formula & symmetry & lab value & theory & remark & formation energy per atom [eV/atom] \\
\hline
hexagonal carbon dioxide & P6_422 & - & PBEsol & - & -0.75 \\
Ge3Sn & P-6m2 & - & MACE-MPA-0 (machine-learned potential) & - & 0.04 \\
monoclinic Pt2PdNiSi4 & Pm & - & PBE & - & -0.60 \\
Rb2HCl & P4/mbm & - & PBE & - & -0.99 \\
orthorhombic TeMoSe6 & Pmm2 & - & LDA & doubtful: it includes the strain energy of another functional's geometry & 0.30 \\
trigonal Au4Ni2Pd3Sb3 & P3m1 & - & MACE-MPA-0 (machine-learned potential) & - & 0.07 \\
tetragonal K2BaGeO4 & I-4 & - & LAK & - & -2.19 \\
WAs2 & I4/mmm & - & PBE+D3(BJ) & - & 0.19 \\
MgSnZn2O4 & P3m1 & - & LDA & - & -1.83 \\
IrTe2 & Pa-3 & - & PBE+D3(BJ) & - & -0.26 \\
trigonal Mg2Zn4SSe5 & P3m1 & - & PBE & - & -0.89 \\
monoclinic Tb4Fe3B6 & C2/m & - & PBE & - & -0.40 \\
orthorhombic In2AuSb3 & Imm2 & - & PBEsol & - & 0.05 \\
trigonal Ge2Al2Se5 & P-3m1 & - & RPBE & doubtful: it includes the strain energy of another functional's geometry & -0.43 \\
hexagonal MnCo3 & P-6m2 & - & WC & doubtful: it includes the strain energy of another functional's geometry & 0.05 \\
tetragonal HfTi2VO8 & P-4m2 & - & PBEsol & - & -3.07 \\
tetragonal sodium zinc antimonide & P4/nmm & - & PBE+SOC & doubtful: it includes the strain energy of another functional's geometry & -0.28 \\
hexagonal Cd3B2Pb3C2 & P-6m2 & - & PET-MAD-S 1.6 (machine-learned potential) & - & 1.13 \\
monoclinic CoNiGeSi & Pm & - & PET-OMat-S (machine-learned potential) & - & -0.36 \\
monoclinic W2V2S7Se & Pm & - & rev-vdW-DF2 & doubtful: it includes the strain energy of another functional's geometry & -0.94 \\
tetragonal Cs2SnPbCl6 & P4/mmm & - & MACE-MPA-0 (machine-learned potential) & - & -1.61 \\
δ-titanium(III) nitride & - & formation enthalpy = -80.5 kcal/mol (face-centred cubic) & r2SCAN & - & -1.96 \\
orthorhombic AuInClBr & Amm2 & - & LDA & doubtful: it includes the strain energy of another functional's geometry & -0.52 \\
monoclinic Cd3ZnTe2Se2 & Pm & - & PBEsol & - & -0.46 \\
rhombohedral perovskite BiAlO3 & - & - & PBE & - & -2.08 \\
rhombohedral LaScAl2O6 & R32 & - & SevenNet-l3i5 (machine-learned potential) & - & -3.19 \\
hexagonal WSeTe & P-6m2 & - & PBE+D3(BJ) & - & -0.30 \\
hexagonal TaMoN2 & P-6m2 & - & PBEsol & - & -0.73 \\
rhombohedral ordered Al0.8In0.2N & R-3m & - & PBEsol & - & -0.96 \\
orthorhombic WV2ReS8 & Pmm2 & - & MACE-MPA-0 (machine-learned potential) & doubtful: it includes the strain energy of another functional's geometry & -0.72 \\
hexagonal In2SbBr & P-6m2 & - & PBEsol & doubtful: it includes the strain energy of another functional's geometry & -0.10 \\
Zn3SeTe2 & C2221 & - & AM05 & doubtful: it includes the strain energy of another functional's geometry & -0.49 \\